Computed values

We ran MACE-MPA-0 (machine-learned potential) on Mg2Cd5S7 (R3m) and found that its V/N is 25 A^3/atom. We ran DFT (PBEsol) on HfAu4Si (Cmmm) and found that its ΔE_f is -0.2 eV/atom.